{"compound": "[Cd(C6H4O2)(OH)(H2O)]⁻(aq)", "system": "roughly tetrahedral, singlet, ligand bound by 2 phenolic O; ligand, in any protonation state: catecholate", "method": "ωB97M-V/SMD//B3LYP-D4 with no outer waters", "Cd IAO atomic charge [e]": 1.52, "total IAO partial charge on catecholate [e]": -1.70, "intrinsic atomic orbital (IAO) charge of the hydroxo ligand [e]": -0.79, "net IAO charge on the coordinated water molecule [e]": -0.04, "intrinsic atomic orbital (IAO) charge of the most positive hydrogen [e]": 0.414}